First-principles data

In experiments on unstrained Rb2Te (phase not stated), the band gap is 3.3 eV.
Task: estimate the GW (G0W0 from LDA) result for antifluorite rubidium telluride (space group Fm-3m) (-3% uniaxial strain along [001]).
Answer: calculated band gap 3.20 eV